| Crystal | System | Method | Remark | Binding energy of the occupied level numbered 31 from the HOMO, degenerate sets counted once [eV] | Binding energy of the occupied level numbered 32 from the HOMO, degenerate sets counted once [eV] | Binding energy of the occupied level numbered 33 from the HOMO, degenerate sets counted once [eV] | Binding energy of the occupied level numbered 34 from the HOMO, degenerate sets counted once [eV] | Binding energy of the occupied level numbered 35 from the HOMO, degenerate sets counted once [eV] |
|---|---|---|---|---|---|---|---|---|
| gaseous CoCl2(PMe3) | name: dichloro(trimethylphosphine)cobalt | G0W0@ωB97X-D3(BJ)//ωB97X-D3(BJ) | not checked against measurements | 16.3 | 18.9 | 23.4 | 23.5 | 25.4 |